According to r2SCAN+rVV10, antipolar orthorhombic (Pbca) ZrO<sub>2</sub> doped with 6.25 cat.% Sr, charge-compensated by oxygen vacancies on 3.12% of the O sites (on a (001) polar-phase template at 0% epitaxial strain, in its own energetically favored orientation, one Zr<sub>30</sub>Sr<sub>2</sub>O<sub>62</sub> quasirandom configuration) has an effective coordination number of Sr of 7.1, an average bond length l<sub>av</sub> of Sr of 2.523 Å, an effective coordination number of Zr of 6.6, an average bond length l<sub>av</sub> of Zr of 2.143 Å, an effective coordination number of O of 3.3 and an average bond length l<sub>av</sub> of O of 2.145 Å.